gas-phase abstraction Ru(EtCp)2 + H → Ru(cyclo[C(CH2CH2)CHCHCHCH])(EtCp) + H2; PW6B95-D3(BJ)//ωB97X-D3(BJ) (remark: the same calculation in ωB97M-V missed its lab check on activation energies); ΔH‡ (298 K, doublet path, vs. separated reactants): 26.0 kJ/mol
AlN (wurtzite), Zn content 8.33% and Si content 8.33% of cation sites, (0001) film at +3% biaxial strain, one quasi-random Al40Zn4Si4N48 cell, lowest unconstrained path found for polarization reversal in 48 formula units; HSE06 on r²SCAN+rVV10 geometries; computed band gap (at the transition state): 4.08 eV
BN [P-6m2]; r²SCAN+rVV10//rev-vdW-DF2 (remark: not checked against measurements); formation energy (from α-boron and N₂ gas): -1.40 eV atom⁻¹
gas-phase reaction SiH3(NH2) → SiH2(NH2) + H; ωB97M(2)//PBE0-D3(BJ); BDE_298: 381.4 kJ/mol
the reaction TiBr4* → TiBr3* + Br* on Al-terminated γ-TiAl(110); harmonic transition-state theory on RPBE//rev-vdW-DF2 (remark: may include the slab's own magnetism); log10 k_b (s⁻¹ per site, unit coverages) at 300 °C: 10.4
substitutional nitrogen impurity (N_O) in amorphous In-Ga-Zn-O of composition In:Ga:Zn = 5:1:3, at an O site originally bonded to Zn at 1.91 Å, Zn at 1.99 Å, In at 2.25 Å; HISS (remark: a learned potential made the glass; not checked against measurements, and a related check on crystals missed; a single hole may be bound too weakly; one site in one model); donor ionization energy (+/0): 0.33 eV; charge-state transition level (0/-) under the CBM: 0.90 eV; charge-state transition level (+/0) referenced to the VBM: 2.46 eV; acceptor ionization energy (0/-): 1.89 eV
bare Mo(110), surface Mo atom (bonded to H and 10 Mo; level with the adsorbate-free surface's top heavy atom; one of 3 alike) beside the adsorbed product of the step OMe* → H2C=O* + H* (earlier: OMe is adsorbed alone), coverage 0.89 per nm²; r²SCAN on r²SCAN+rVV10 geometries (remark: the product may have lower forms); net Bader charge of the molybdenum atom in the ground state: 0.09 e; Bader atomic charge q(Mo) in the core-hole final state, hole charge counted: -0.34 e; difference between the highest and lowest initial-state Mo 3d5/2 shifts of like atoms: 0.07 eV
Cl⁺ fragment ion production via e⁻ + TaCl2(OH) → TaCl(OH) + Cl⁺ + 2e⁻ in the gas phase; PBE0-D3(BJ)//ωB97X-D3(BJ) (remark: not checked against measurements; a ground state's spin is unsure); thermodynamic threshold (T = 0 K): 17.79 eV
zinc-blende InP [F-43m], vacancy of P, net spin 0 μB at charge +3 and 1 μB at charge +2; r2SCAN (remark: one charge is never the lowest (negative U); such values missed their lab check); emission FWHM at 0 K for electron capture in charge state +3: 0.15 eV
bimolecular gas-phase abstraction step H + GeCl4 → GeCl3 + HCl; PW6B95-D3(BJ)//ωB97X-D3(BJ) (remark: the same calculation in ωB97M-V missed its lab check on activation energies); ΔH‡ (298 K, doublet path, vs. separated reactants): 27.9 kJ/mol
gaseous HfHCl3, name: trichlorohydridohafnium; binary-encounter-Bethe (BEB) theory on Hartree-Fock orbitals with an ωB97M-V threshold (remark: not checked against measurements; Hartree-Fock's electronic state may differ from DFT's); total ionization cross section at an incident electron energy of 100 eV: 12.4 Å²; total ionization cross section at an incident electron energy of 200 eV: 9.68 Å²; total ionization cross section at an incident electron energy of 500 eV: 5.60 Å²; total ionization cross section at an incident electron energy of 1000 eV: 3.37 Å²
TiI3⁻ + I dissociation channel of electron attachment to an isolated TiI4 molecule; B2GP-PLYP-D3(BJ)//ωB97X-D3(BJ) (remark: not checked against measurements); thermodynamic threshold (T = 0 K): 0.65 eV
Ru_i in a-SiCN:H ([H] = 21 at.%), mean over cells' lowest sites; DD-PBE0 on r²SCAN geometries (remark: not checked against measurements; the glass is a bond-switching model; the guest binds to a flaw of the glass in some cells; charge or spin leaves the guest in some cells; this method may prefer other sites); charge-state transition level (2+/+) referenced to the VBM: 0.53 eV
gaseous Se(CF3), name: (trifluoromethyl)selenium; ωB97M-V//ωB97X-D3(BJ); ΔE_relax (cation, neutral geometry → cation geometry): -0.23 eV; energy change of the anion on relaxation from the neutral geometry: -0.17 eV
a 4-atom Al cluster on bare TiN(111), ending in Ti, lowest form found, unreacted with the surface; r²SCAN+rVV10 (remark: this method missed its lab check; a larger cell may hold a lower, longer shape; the slab's magnetism may be an artefact); island binding energy per atom with respect to well-separated adatoms (> 0 if bound): 0.44 eV; adatom detachment energy (one atom, final state an isolated adatom): 0.49 eV; formation energy per metal atom (reference: bulk metal): -0.52 eV; energy released per atom on forming the adsorbed cluster from free gas-phase atoms (positive if exothermic): 4.26 eV; energy cost of dividing into two surface-bound clusters with 2 and 2 atoms: 1.05 eV
amorphous InGaZnO4 of low density (4.75 g/cm³), In atom (bonded to 6 O at 2.10 to 2.42 Å), defect-free, quenched sample 1; r²SCAN with semicore states (remark: such values missed their lab check, which had only other elements; a learned potential made the glass); ¹¹⁵In NMR quadrupolar coupling parameter C_Q: 215 MHz
a-Si:H (10% H, H12Si108 cell), reaction Si-H + H2 → Si-H + H2 of one molecule with one Si-H bond, at one 1.5 Å bond picked as typical, with the attacked Si bonded to H at 1.50, Si at 2.38, Si at 2.39 and Si at 2.41 Å, and the leaving H to 1 Si; PBE0-D3(BJ) on r²SCAN+rVV10 geometries (remark: barely checked against measurements; a learned potential made the glass; other bonds change too; probably about 0.2 eV too low, to judge by coupled cluster on molecules); energy barrier relative to the most stable pre-reaction complex at the bond: 2.37 eV
a free-standing (001) film of 6 cation layers cut from anatase (I41/amd) TiO2, 2×2 cell, with 1 H2O taken up on each face per 57 Å² cell; LDA on r²SCAN+rVV10 geometries (remark: the same calculation in r2SCAN+rVV10 missed its lab check); γ_surf (mean of both faces, relative to the crystal and free H2O at 0 K): 0.84 J/m^2; [E(slab + n H2O) − E(bare slab) − n E(H2O)]/n: -1.720 eV
dissociative ionization of gas-phase CHClBr by electron impact to give CHBr⁺ + Cl + 2e⁻; PBE0-D3(BJ)//ωB97X-D3(BJ) (remark: not checked against measurements); thermodynamic threshold (T = 0 K): 12.77 eV
one Ca atom on free-standing graphene with a divacancy whose 4 rim atoms are each terminated by one H; HSE06+rVV10 on r²SCAN+rVV10 geometries (remark: not checked against measurements); out-of-plane migration barrier through the layer from the landing site: 2.24 eV; activation energy for penetration of the sheet from its lowest-energy site: 2.37 eV
β-Si3N4(0001) with 6.0 NH2 and 6.0 NH per nm², etch step (*N)2(*NH)Sn(NH2) + HF(g) + H2O(g) → (*N)2(*NH)SnF + H2O(g) + NH3(g) (HF replacing NH2, with H2O as the proton's relay; Sn in place of the reacting Si atom), 1.50 nm² cell; r²SCAN+rVV10 (remark: not checked against measurements); co-adsorption energy of the two reactant molecules (negative if bound): -1.43 eV; ΔE (separated reactants → separated products): -0.67 eV; energy change on forming the adsorbed products from the separated reactants: -1.62 eV; total desorption energy of the two gaseous products: 0.95 eV
gaseous CoF4⁺, cation of: cobalt tetrafluoride; ωB97M-V//ωB97X-D3(BJ) (remark: a ground state's spin is unsure); 2S+1 (ground state): 7
free-standing θ-Al2O3(100) slab (C2/m) with 6 cation layers, indexed on a 11.8 × 2.9 × 5.6 Å cell, 2×1 cell, with 1 H2O taken up on each face per 33 Å² cell; r²SCAN+rVV10 (remark: the same calculation in HSE06 missed its lab check; sensitive to the arrangement of H; the k-mesh can miss a band edge); ionization energy from the bulk VBM averaged over both surfaces: 5.76 eV
InAs (F-43m) at a substitutional Se doping level of 5.6×10²⁰ cm⁻³ (As-site dopant fraction x = 3.12%), periodic array of neutral dopants, at the undoped r2SCAN+rVV10 lattice, site symmetry -43m; r2SCAN (remark: not checked against measurements); mean bond distance between the selenium atom and its first neighbours: 2.739 angstrom; deviation of the selenium position from the ideal site: 0.00 angstrom; average distance from the original host atom to its nearest neighbors before substitution: 2.634 angstrom